Formula & Case & Method & Remark & Result \\
\hline
adsorbed AlBr on Al-terminated Al₃Ti(110) & - & rev-vdW-DF2 & - & shortest Al-Ti distance (adsorbate Al, surface Ti) 2.53 Å; shortest aluminum-aluminum bond from adsorbate to surface 2.91 Å; Al–Br bond distance in the adsorbate 2.28 Å \\
methylated amorphous SiO2 (a model of SiOCH), with 2.8 Si-CH3 and 1.4 OH per nm² & reaction O-H* + HfCp2Me2 → O-Hf(C5H5)Me2* + CpH (HfCp2Me2 = bis(cyclopentadienyl)dimethylhafnium), 1.45 nm² cell & rev-vdW-DF2//r2SCAN+rVV10 & r2SCAN+rVV10 missed its lab check on barriers; one patch of a glass that a learned potential made; the slab may have a lower form & activation barrier from the adsorbed state 1.15 eV; ETS relative to the separated reactants 0.48 eV \\